[SevenNet-l3i5 (machine-learned potential)] Ni-Pt-Cu compound Ni7PtCu (Fmm2, No. 42): G_H = 74.72 GPa, Hill Young's modulus E_H = 199.8 GPa, highest Γ-point phonon frequency of the simulation cell = 276.7 cm^-1, mixing energy relative to Ni8Cu and Pt8Cu in the I4/mmm structure = -32.81 meV per atom, VRH Poisson's ratio = 0.337, polycrystalline longitudinal sound velocity = 5.311 km s⁻¹
[HSE06] Co-Al compound CoAl2 (P4/mmm, No. 123), Pb_Al defect, 1/16 substitution: density of states N(E) averaged over approximately E_F ± 0.4 eV = 0.331 states/eV per atom
[PET-OMat-S (machine-learned potential)] YbMgGe (ytterbium magnesium germanide) (Pnma, No. 62), neutral V_Ge defect, relative to the pure elements, supercell of 24 atoms (remark: doubtful: it relaxed to a cell whose proportions differ from the given one's by over 8%): defect formation energy = 2.48 eV
[PBEsol] Dy-Pd-Cd compound Dy2Pd2Cd (P4/mbm, No. 127), (100) surface, slab thickness = 3.8 Å: workfunction = 3.01 eV
[HSE06] Y-Ni-Cu compound Y2Ni2Cu3 (C2/m, No. 12), neutral V_Cu defect (6-fold site), cell size N_atoms = 28: density of states N(E) averaged over approximately E_F ± 0.4 eV = 0.425 states/eV per atom
[PBEsol] Rb3CrF6 (rubidium chromium fluoride) (Fm-3m, No. 225): net magnetic moment μ = 0.30 Bohr magnetons per atom
[LDA] InGa2Al2N5 (I4mm), (110) surface, 6.4 Å film (remark: doubtful: the gap is so narrow that the bands may be crossed or inverted): computed smallest direct gap = 0.674 eV
[r2SCAN-L] Ta-Ti-W-Ru compound Ta2Ti3WRu6 (Immm, No. 71) (remark: doubtful: it includes the strain energy of another functional's geometry): ΔE_f = -0.45 eV/atom
[TM] Mg5InY8Ga2 (Cmmm), close pair (remark: doubtful: it includes the strain energy of another functional's geometry): energy change ΔE on forming the pair from isolated defects = 0.128 eV
[PET-OMat-S (machine-learned potential)] VFe2S4 (vanadium iron sulfide) (Cm, No. 8): volume = 13.9 Å³/atom
[r2SCAN+rVV10+SOC] ordered W0.5Mo0.5Ru2Ir (Amm2, No. 38), neutral V_Mo defect, cell size N_atoms = 32: density of states N(E) averaged over approximately E_F ± 0.4 eV = 0.808 states/eV per atom
[SevenNet-0 (machine-learned potential)] V3W3N4 (P4mm), neutral W vacancy (site 3 of 3), 40-atom cell, from the pure elements: defect formation energy = 0.25 eV
[PBEsol+DMFT] Nb-Co-Cu compound NbCo4Cu (F-43m, No. 216), neutral Co_Cu defect, cell size N_atoms = 24: largest screened d-shell local moment in the paramagnetic phase = 1.479 Bohr magnetons, maximum equal-time d-shell moment = 1.819 Bohr magnetons
[HISS] BaMgBiH (barium magnesium bismuth hydride) (P3m1, No. 156), (11-20) surface, slab thickness = 7.2 Å (remark: doubtful: it includes the strain energy of another functional's geometry): E_surf = 0.59 J/m2
[PBEsol] Hf6Si2P (P-62m, No. 189): density of states N(E) averaged over approximately E_F ± 0.2 eV = 0.269 states/eV per atom, G_H = 90.55 GPa, Hill Young's modulus E_H = 227.1 GPa, stiffness matrix element C11 = 274.5 GPa, stiffness matrix element C12 = 87.13 GPa, stiffness matrix element C13 = 110.6 GPa
[r2SCAN] Sr3TaAl2O9 (P-3m1), Ge substituting for Al, 1 in 6: density of states N(E) averaged over approximately E_F ± 0.4 eV = 0.302 states/eV per atom